Computed values

1. LaCoBN (P4/nmm), Al at the B position, 1 in 8: mBEEF density of states N(E) averaged over approximately E<sub>F</sub> ± 0.4 eV 0.262 states/eV per atom